At the PBEsol+DMFT level, Fe2Co4Pd [R3m, rhombohedral] shows a long-time d-shell moment in the paramagnet (maximum over sites) of 1.478 Bohr magnetons, a max. instantaneous d moment of 2.270 Bohr magnetons and a quasi-particle mass in units of the bare band mass of 2.628.
At the HSE12s level, YLuIn2Al4 [P4/mmm, tetragonal] shows a B0 of 71 GPa.
According to rev-vdW-DF2, HfPtSe3Te [Cm, monoclinic] (at p = 1.5 GPa) has a V/N of 23.9 Å^3/atom.
According to r²SCAN-L, Zr5Tl [Cmmm, orthorhombic] (remark: doubtful: it includes the strain energy of another functional's geometry) has a ΔEf of -0.04 eV atom⁻¹.